Simulation summary

According to r2SCAN+rVV10, lanthanum diphosphide (P21/c) has a magnetic moment per atom of 0.00 Bohr magnetons per atom.